First-principles data

GGA-PBEsol gives La2Cu3Pd3Ni4 [Cmmm] a N(E) within ~0.4 eV of EF of 0.771 states/eV per atom and an E_mix (ref. LaPd3Ni2 and LaCu3Ni2, both P6/mmm) of -24.06 meV per atom. MS2 gives Ti3W2Rh [P4/mmm] a N(E) within ~0.4 eV of EF of 0.973 states/eV per atom. r2SCAN meta-GGA gives Sr replacing Ba (6-fold site) in Ba3Cr2O8 [R-3m] (1 out of 6) (remark: doubtful: the cells may differ in a second way, such as a distortion that only some of them made, so their differences needn't come from the stated change) a N(E) within ~0.4 eV of EF of 0.258 states/eV per atom. r2SCAN meta-GGA gives neutral Ni on the Au site in TbNi4Au [F-43m] (24-atom host supercell) a N(E) within ~0.4 eV of EF of 1.193 states/eV per atom, a spin polarization near the Fermi level of -55.63 %, a net magnetic moment of the simulation cell (spin only) of 30.52 μB and a maximum spin magnetic moment on a single atom of 5.895 μB. GGA-PBEsol predicts that Au5Sn [R32] has a N(E) within ~0.4 eV of EF of 0.281 states/eV per atom. OFR2 gives Zn substituting for Pt in MoPt4 [C2/m] (1 in 24) a N(E) within ~0.4 eV of EF of 0.786 states/eV per atom. AM05 predicts that Nb2WSiGe5 [C2] has a N(E) within ~0.4 eV of EF of 0.349 states/eV per atom. HSE06 hybrid DFT predicts that neutral Br on the Cl site in a sheet of AgBrCl (36-atom host supercell) (remark: doubtful: the run may have ended in a false, metastable or unconverged electronic or spin state) has a N(E) within ~0.4 eV of EF of 0.700 states/eV per atom. GGA-PBEsol predicts that Ca2RhPt3Ga4 [P-4m2] has a N(E) within ~0.4 eV of EF of 0.408 states/eV per atom. r²SCAN-L predicts that In replacing Nb in NbIr [P4/mmm] (1 out of 16) has a N(E) within ~0.4 eV of EF of 0.790 states/eV per atom. r²SCAN+SOC predicts that a neutral In vacancy (site 2 of 3) in Rh5In7 [I4mm] (36-atom cell) has a N(E) within ~0.4 eV of EF of 0.566 states/eV per atom. DFT-LDA predicts that neutral Rh on the Au site (next to 5 Au and 5 Hf) in Hf2RhAu3 [P4mm] (24-atom host supercell) has a N(E) within ~0.4 eV of EF of 0.383 states/eV per atom.